Ag<sub>2</sub>Ta<sub>4</sub>O<sub>11</sub> (R-3c, #167) by DFT (r2SCAN) -> nearest neighbours (Ta–O) 1.97 Å, nearest neighbours (Ag–O) 2.55 Å
(1-11)-oriented AlPSe<sub>3</sub>S surface (P1, #1), top layer a half-occupied layer of Se, then AlP, from the bulk band edges by hybrid DFT (HSE06) -> electron affinity 5.2 eV
Cu<sub>2</sub>O (Pn-3m, #224), Cu interstitial (Cu<sub>i</sub>), in the growth environment that most promotes this defect by r²SCAN with HSE06 band edges -> formation energy with Fermi level at valence band top (charge +1) 0.90 eV, formation energy with Fermi level at valence band top (charge 0) 2.78 eV
wurtzite-stannite Cu<sub>2</sub>HgGeS<sub>4</sub> (Pmn2<sub>1</sub>, #31), substitutional Ho on the Hg site (HoHg) by r²SCAN with HSE06 band edges (remark: 4f levels left out) -> transition level above valence band (+1/0) 1.18 eV, transition level below conduction band (+1/0) 0.01 eV